{"formula": "benzaldehyde adsorbed on dried amorphous SiO2, with strained, exposed Si and 1.4 free OH per nm²", "case": "coverage 0.69 per nm², intact", "xc": "RPBE-D3//r2SCAN+rVV10", "remark": "the same calculation in r2SCAN+rVV10 missed its lab check; one small patch, and a learned potential made the glass; the surface is metastable, as it has a lower form; at best metastable, as a reacted form is lower in r2SCAN+rVV10", "adsorption energy (negative if bound) [eV]": -1.23}